compound; symmetry; system; theory; surface formation energy [J/m2]
CaNi4Sn6 (001) surface; I-42m; film 14.0 angstroms in thickness; r2SCAN+rVV10; 0.66
Ta2SnO6 (010) surface; C2/m; film 5.8 angstroms in thickness; MACE-MPA-0 (machine-learned potential); 0.70